Calculated properties

Within PET-OMat-S (machine-learned potential), the (100) surface of LaPd2Ge2 (lanthanum palladium germanide) (space group I4/mmm, no. 139) (8.7 Å film) is found to have a surface formation energy of 1.00 J/m2.